Simulation summary

aluminium antimonide, Te-on-Sb substitution (Te_Sb), q = +1, no scattering by free electrons or holes | r2SCAN + T-matrix and Boltzmann transport (remark: this method missed its lab check on dopants that give free carriers; the defect's scattering is probably a little low) | defect concentration for a 10% reduction in lattice thermal conductivity at room temperature 6.4e+19 cm⁻³
c-boron nitride, Ta-on-B substitution (Ta_B), charge state 0, 2 unpaired spins | r2SCAN + T-matrix and Boltzmann transport (remark: this method missed its lab check; leaves out scattering by the defect's spin or reorientation) | defect concentration for a 10% reduction in lattice thermal conductivity at room temperature 1.8e+18 cm⁻³ | defect concentration for a 50% reduction in lattice thermal conductivity at room temperature 4.1e+19 cm⁻³
beta-gallium sesquioxide (C2/m), In-on-Ga substitution (In_Ga), octahedral Ga site, neutral charge state, directionally averaged | r2SCAN + T-matrix and Boltzmann transport (remark: this method missed its lab check) | defect concentration for a 10% reduction in lattice thermal conductivity at room temperature 1.1e+20 cm⁻³
magnesium monoxide, B-on-Mg substitution (B_Mg), neutral, off-center B, 1 unpaired electron | HSE06 (partly with r2SCAN force constants) + T-matrix and Boltzmann transport (remark: the same calculation in r2SCAN missed its lab check; leaves out scattering by the defect's spin or reorientation) | defect concentration for a 10% reduction in lattice thermal conductivity at room temperature 2.7e+19 cm⁻³ | defect concentration for a 50% reduction in lattice thermal conductivity at room temperature 4.5e+20 cm⁻³
IGZO (R3m), As-on-Zn substitution (As_Zn), ordered structure, charge state +1, phonon-carrier scattering neglected, directionally averaged | HSE06 (partly with r2SCAN force constants) + T-matrix and Boltzmann transport (remark: the same calculation in r2SCAN missed its lab check on dopants that give free carriers; the defect's scattering is probably a little low; the real, disordered material conducts heat much less well) | defect concentration for a 10% reduction in lattice thermal conductivity at room temperature 1.2e+19 cm⁻³ | defect concentration for a 50% reduction in lattice thermal conductivity at room temperature 2.7e+20 cm⁻³
gallium mononitride, F-on-N substitution (F_N), uncharged, F shifted off its lattice site, akin to an interstitial next to a vacancy, mean over directions | r2SCAN + T-matrix and Boltzmann transport (remark: this method missed its lab check; rough, as an atom is too loosely held to be harmonic) | defect concentration for a 10% reduction in lattice thermal conductivity at room temperature 2.1e+18 cm⁻³ | defect concentration for a 50% reduction in lattice thermal conductivity at room temperature 3.6e+19 cm⁻³
aluminium arsenide, Cu-on-Al substitution (Cu_Al), q = -2, no scattering by free electrons or holes | HSE06 (partly with r2SCAN force constants) + T-matrix and Boltzmann transport (remark: the same calculation in r2SCAN missed its lab check on dopants that give free carriers; the defect's scattering is probably a little low) | defect concentration for a 10% reduction in lattice thermal conductivity at room temperature 3.7e+18 cm⁻³ | defect concentration for a 50% reduction in lattice thermal conductivity at room temperature 5.8e+19 cm⁻³
zinc monoxide, F-on-O substitution (F_O), defects of charge +1, no scattering by free electrons or holes, mean over crystal directions | PBEsol (partly with r2SCAN force constants) + T-matrix and Boltzmann transport (remark: the same calculation in r2SCAN missed its lab check on dopants that give free carriers; the defect's scattering is probably a little low) | defect concentration for a 10% reduction in lattice thermal conductivity at room temperature 5.3e+19 cm⁻³ | defect concentration for a 50% reduction in lattice thermal conductivity at room temperature 8.7e+20 cm⁻³
rutile tin(IV) oxide, In-on-Sn substitution (In_Sn), defects of charge -1, no scattering by free electrons or holes, mean over crystal directions | HSE06 (partly with r2SCAN force constants) + T-matrix and Boltzmann transport (remark: the same calculation in r2SCAN missed its lab check on dopants that give free carriers; the defect's scattering is probably a little low) | defect concentration for a 10% reduction in lattice thermal conductivity at room temperature 1.8e+20 cm⁻³
aluminium nitride, P interstitial (P_i), defects of charge -1, no scattering by free electrons or holes, mean over crystal directions | r2SCAN + T-matrix and Boltzmann transport (remark: this method missed its lab check on dopants that give free carriers; the defect's scattering is probably a little low) | defect concentration for a 10% reduction in lattice thermal conductivity at room temperature 1.5e+18 cm⁻³ | defect concentration for a 50% reduction in lattice thermal conductivity at room temperature 2.3e+19 cm⁻³
C (Fd-3m), interstitial B, charge +1, no free-carrier scattering | HSE06 (partly with r2SCAN force constants) + T-matrix and Boltzmann transport (remark: the same calculation in r2SCAN missed its lab check on dopants that give free carriers; from a small supercell, whose images affect the defect strongly) | defect concentration for a 10% reduction in lattice thermal conductivity at room temperature 1.2e+18 cm⁻³ | defect concentration for a 50% reduction in lattice thermal conductivity at room temperature 1.6e+19 cm⁻³
zinc-blende aluminum monophosphide (F-43m), B-on-Al substitution (B_Al), charge state q = 0 | HSE06 (partly with r2SCAN force constants) + T-matrix and Boltzmann transport (remark: the same calculation in r2SCAN missed its lab check) | defect concentration for a 10% reduction in lattice thermal conductivity at room temperature 1.5e+19 cm⁻³ | defect concentration for a 50% reduction in lattice thermal conductivity at room temperature 2.6e+20 cm⁻³